Calculated properties

GGA-PBEsol gives BeSiN2 in P-6m2 a DOS near EF (about ±0.2 eV) of 0.108 states/eV per atom. GGA-PBE gives the hafnium zirconium titanium nitride HfZrTi2N4 in Cm, No. 8 (+3% strain along [010], no Poisson relaxation) a DOS near EF (about ±0.2 eV) of 0.413 states/eV per atom. GGA-PBEsol gives intermetallic TaNbMo2 in Cmm2, No. 35 a DOS near EF (about ±0.2 eV) of 0.641 states/eV per atom, a mean Fermi speed of 6.174 10⁵ m/s, an intraband plasma frequency ωp (isotropic average) of 7.368 eV and an orientationally averaged ρλ figure of merit of 7.177 10⁻¹⁶ Ω m². GGA-PBEsol predicts that HfIrGe2Si2 in C2, No. 5 (under 5 GPa) has a DOS near EF (about ±0.2 eV) of 0.479 states/eV per atom. SCAN gives the vanadium aluminum oxide VAlO3 in R32, No. 155 (+1.5% biaxial strain parallel to (0001)) (remark: doubtful: the average over energy may be far from the value at the Fermi level itself, and can even change the other way) a DOS near EF (about ±0.2 eV) of 0.510 states/eV per atom. GGA-PBEsol gives IrPdSi2 in Pmm2 a DOS near EF (about ±0.2 eV) of 0.289 states/eV per atom, a mean Fermi speed of 5.624 10⁵ m/s, a modulus of rigidity (Hill average) of 85.51 GPa, a polycrystalline Young's modulus (Hill) of 226.5 GPa, a Poisson's ratio (Hill) of 0.324 and a longitudinal wave velocity of the polycrystalline aggregate of 5.519 km/s. WC predicts that half-Heusler TmNiBi (remark: doubtful: the run may have ended in a false, metastable or unconverged electronic or spin state) has a DOS near EF (about ±0.2 eV) of 5.069 states/eV per atom, a mean Fermi speed of 0.480 10⁵ m/s, an electron spin polarization in an energy window around EF of -90.55 % and a highest spin magnetic moment among all atomic sites of 1.487 μB. GGA-PBE predicts that NbAg in P4/nmm (+0.5% biaxial strain in the (001) plane) has a DOS near EF (about ±0.2 eV) of 0.790 states/eV per atom and a mean Fermi speed of 3.999 10⁵ m/s. GGA-PBE gives intermetallic Hf4Zr3Sn in Pmm2, No. 25 (-1.5% strain along [010], no Poisson relaxation) a DOS near EF (about ±0.2 eV) of 0.897 states/eV per atom, a strain energy of 2.977 meV atom⁻¹ and an axial stress under uniaxial loading (tensile positive) of -2.936 GPa. GGA-PBEsol predicts that GeHfCSn in R3m has a DOS near EF (about ±0.2 eV) of 0.376 states/eV per atom and a mean Fermi speed of 7.212 10⁵ m/s. GGA-PBEsol gives hcp Ru in P63/mmc (-1.5% biaxial strain in the (10-10) plane) a DOS near EF (about ±0.2 eV) of 0.778 states/eV per atom and a mean Fermi speed of 6.876 10⁵ m/s. GGA-PBE gives TaSi2C3 in I-4m2, No. 119 a DOS near EF (about ±0.2 eV) of 0.360 states/eV per atom. r²SCAN gives intermetallic MgAgCu in Imma, No. 74 a DOS near EF (about ±0.2 eV) of 0.369 states/eV per atom. SCAN gives TiTaC2 in P63mc a DOS near EF (about ±0.2 eV) of 0.413 states/eV per atom. LAK gives the hafnium zirconium nitride HfZrN2 in P4/mmm, No. 123 a DOS near EF (about ±0.2 eV) of 0.315 states/eV per atom and a mean Fermi speed of 9.997 10⁵ m/s. DFT-LDA predicts that the lithium fluoride Li2F in P-3m1, No. 164 (lattice parameters set to Ag2F values) has a DOS near EF (about ±0.2 eV) of 0.137 states/eV per atom. PW91 predicts that niobium carbide (NbC) in P-6m2, No. 187 (lattice parameters set to NbN values) has a DOS near EF (about ±0.2 eV) of 0.741 states/eV per atom and a mean Fermi speed of 3.992 10⁵ m/s. PBE+D3 gives InGaNSb in P3m1 a DOS near EF (about ±0.2 eV) of 0.209 states/eV per atom. GGA-PBE predicts that intermetallic Na6ZnGa2 in C2/m, No. 12 (lattice parameters set to Na6ZnSn2 values) has a DOS near EF (about ±0.2 eV) of 0.545 states/eV per atom. r²SCAN predicts that LaTaTe in P4/nmm (at 4 GPa) has a DOS near EF (about ±0.2 eV) of 1.458 states/eV per atom. GGA-PBE gives the tantalum molybdenum carbide TaMoC2 in P4/mmm, No. 123 (lattice parameters set to TaNbC2 values) a DOS near EF (about ±0.2 eV) of 0.477 states/eV per atom and a mean Fermi speed of 6.707 10⁵ m/s. r²SCAN gives the zirconium nickel silicide ZrNiSi2 in Pmc21, No. 26 a DOS near EF (about ±0.2 eV) of 0.542 states/eV per atom. GGA-PBE predicts that In3GaN3Sb in Pmm2, No. 25 has a DOS near EF (about ±0.2 eV) of 0.135 states/eV per atom. WC gives intermetallic Au3Zn in Pm-3m, No. 221 a DOS near EF (about ±0.2 eV) of 0.320 states/eV per atom and a mean Fermi speed of 9.836 10⁵ m/s.